{"compound": "tetragonal Nb5Ge3", "system": "T = 600 K", "method": "r²SCAN", "third-order anharmonic force in classically sampled thermal configurations as a percent of the harmonic force": 18, "four-phonon scattering as a percentage of all scattering of heat-carrying phonons": 12, "percent of lattice heat conduction due to interband phonon tunneling": 8}